Computed values

Q: What does r²SCAN+rVV10//rev-vdW-DF2 give for O(ads) on Ir(211) precovered with C5H5 at 1.6 groups/nm² (cell cross-section 1.82 nm^2) (remark: the same calculation in rev-vdW-DF2 missed its lab check on clean surfaces)?
A: The E_f (vs. H₂O(g), H₂(g)) is -0.19 eV.

Task: estimate the HSE06 ΔSCF on r²SCAN+rVV10 geometries result for a C atom (in C2F3O2; bonded to 2 O and C) of reacted CF3COOH (split into C2F3O2 (on Cu) and H (on O)) on bare Cu2O(111) (coverage 0.81 per nm²) (remark: its lab check passed, but had no case like this; another termination may be more stable; the surface is metastable, as it has a lower form; includes a rearrangement of the slab; other products may be lower; less sure, as electrons probably drifted into a level that the hole pulls down).
Answer: C 1s core ionization energy (relative to the vacuum level of the surface with no adsorbate, calibrated using one experimental peak) 293.61 eV

Q: What does DFT-r2SCAN give for cleavage through a sheet of P on Ge sites in the (111) plane of Ge in Fd-3m (1.79 P per nm² or 1 per 4 primitive cells of the plane, neutral cell, cut between atomic planes 2.46 Å apart) (remark: not checked against measurements)?
A: The change in rigid work of separation per P atom relative to the pure crystal is -1.29 eV, the theoretical cohesive strength for rigid-block separation is 14.5 GPa and the relative change in peak traction with respect to the pure crystal is -14.0 %.

Task: estimate the r²SCAN on r²SCAN+rVV10 geometries result for a free-standing Hf₀.₅Zr₀.₅O₂ slab (parent phase: tetragonal P42/nmc, orientation: (101), cation layers: 5) (indexed with a = 3.6 Å, b = 3.6 Å, c = 5.2 Å, alternating Hf/Zr layers, coverage of 5 H₂O per 45 Å² surface cell on each side) (remark: the same calculation in r2SCAN+rVV10 missed its lab check; the bare film is only metastable; it may have no barrier to the lower form; only metastable).
Answer: energy of adsorption on the initially bare film, per H₂O (negative when energetically favoured) -1.034 eV

Q: What does DFT-HSE06 give for the aluminum-hydrogen pair (Al_Ti–Hᵢ) in anatase titanium dioxide (charge +1, spin 1/2, about Cs symmetry, nucleus: Ti with 6 O at 1.85 to 2.08 Å, 2.08 Å from the atom with the most spin) (remark: a lower, rearranged state exists)?
A: The ⁴⁷Ti principal hyperfine coupling constant (smallest in magnitude) is 2.80 MHz, the intermediate-magnitude principal value of the ⁴⁷Ti hyperfine tensor is 3.31 MHz, the ⁴⁷Ti hyperfine matrix eigenvalue with the largest absolute value is 3.48 MHz and the core spin-polarisation contribution to the ⁴⁷Ti Fermi contact term is -1.13 MHz.

Q: What does DFT-PBEsol give for the band of the O-H stretch of OH bonded to Hf (the 3rd highest in wavenumber of 3 such; one mode per cell) at the reacting site before the step Hf-O-H* + TiCl4 → Hf-O-TiCl3* + HCl (earlier: HfCl4 binds at O-H and loses Cl as HCl, then H2O replaces the grafted group's Cl with OH, releasing HCl (three times)) on low-cristobalite SiO₂(101) (single-silanol coverage: 4.9 nm⁻²) (supercell cross-section 1.6 nm²) (remark: not checked against measurements)?
A: The integrated IR absorption intensity per cell, polarised along the surface normal is 23 km/mol.

Q: What does r²SCAN on r²SCAN+rVV10 geometries give for an O atom (bonded to C and Ti, and to Ta of the surface; one of 4 alike) of intact adsorbed Ti(OiPr)4 on distorted form of the adsorbate-free c-TaN(100) surface (adsorbed at an areal density of 0.65/nm²) (remark: the thin slab distorts; the surface is metastable, as it has a lower form; the hole is probably overscreened in this small cell)?
A: The final-state Bader charge of O, including the core-hole charge is -0.75 e and the core-hole-induced increase in the adsorbate's Bader electron count (overestimates CT) is 0.56.

Task: estimate the rev-vdW-DF2 result for Hf(CpH)(NH2)Cl2 adsorbed on Hf/N-terminated HfN(100) (remark: this method missed its lab check).
Answer: formation energy relative to Hf(s), CH₄(g), HCl(g), NH₃(g) and H₂(g) -2.18 eV

Q: What does DD-PBE0 on HSE06 geometries give for strontium at the aluminum position (SrAl) in wurtzite aluminum nitride (charge +1, spin 1, about Cs symmetry, nucleus: Sr with 5 N at 2.28 to 2.90 Å, part of the defect, 2.3 Å from the atom with the most spin)?
A: The ⁸⁷Sr quadrupolar coupling constant CQ is -73.5 MHz and the integrated spin magnetization in the atom's Voronoi volume is 0.106 electrons.

Task: estimate the DD-PBE0 on HSE06 geometries result for the strontium-tantalum pair (SrZr–TaZr) in monoclinic zirconia in P2₁/c (charge 0, spin 1/2, about C1 symmetry, nucleus: Zr with 7 O at 2.04 to 2.31 Å, 3.91 Å from the atom with the most spin) (remark: this charge is never the stable one; the isotropic part lacks core polarization).
Answer: ⁹¹Zr anisotropic hyperfine coupling constant b (A∥ = a + 2b) -3.58 MHz

Q: What does r²SCAN+rVV10 give for the etch step Cl2(g) → Cl (held as an anion, near the surface but with no covalent bond to it) + Cl (on the site's own Si and its neighbour Ge), with the surface's Si-Ge parted (the first reaction of Cl2 near the Si-Ge back bond of (*Ge)2(*GeCl)SiCl; Ge in place of three of the site's Si neighbours) on dimerized Si(100)-(2×1) with one terminal Si-Cl bond per dimer atom (supercell cross-section 1.18 nm²) (remark: this method missed its lab check on barriers; another bond may react more easily)?
A: The reaction barrier measured from the adsorbed initial state is 0.60 eV, the ΔE‡ measured from the separated reactants is 0.39 eV, the reverse activation barrier is 0.56 eV and the Ea,overall (largest value of later-state energy minus earlier-state energy) is 0.60 eV.

Q: What does DFT-HSE06 give for a regular Si-Si bond with an added N atom near the SiO₂/Si(001) interface (0.2 Å from interface 2 on the amorphous SiO₂ side) (remark: one site in one model; the defect moves or rebonds away from this site; this method missed its lab check)?
A: The ε(+1/0) − E_VBM, Si is 0.63 eV.

Q: What does HSE06//r²SCAN+rVV10 give for HF/m-WO₃(001) at a coverage of 3.7 HF per nm², starting from the clean surface (1.08 nm^2 surface supercell)?
A: The highest occupied state of the slab's upper half relative to the vacuum level is -9.13 eV and the LUMO level of the upper half of the slab relative to vacuum is -6.09 eV.

Task: estimate the B3LYP-D4/C-PCM result for the third transition state in the aqueous cleavage of the Ge-O bond of Ge(OH)3-OSiH3 (a cluster model of SiGe's oxide) by H3PO4 (2 further explicit waters, etchant at 1 mol/L, associative path; at this point: Ge-O breaks).
Answer: distance between the central Ge and the leaving O 2.431 angstrom and unsigned wavenumber of the imaginary mode 68 cm^-1

Task: estimate the LAK on r²SCAN geometries result for a Ga atom (bonded to 4 O at 1.79 to 1.91 Å) in indium gallium oxide (amorphous, 1 In per 1 Ga) (pristine structure from quench run 7) (remark: such values missed their lab check; a learned potential made the glass).
Answer: ⁷¹Ga C_Q 20.8 MHz

Q: What does ωB97X-D3(BJ) give for the gas-phase abstraction Co(EtCp)2 + CH3 → Co(cyclo[C(CH2CH2)CHCHCHCH])(EtCp) + CH4?
A: The length of the reacting C–H bond in the first reactant is 1.10 angstrom, the Mayer bond order of the first reactant's reacting carbon–hydrogen bond is 0.97, the Co partial charge in the first reactant (Hirshfeld scheme) is 0.11 e and the Hirshfeld (stockholder) charge on the carbon atom at the site of reaction in the first reactant is -0.12 e.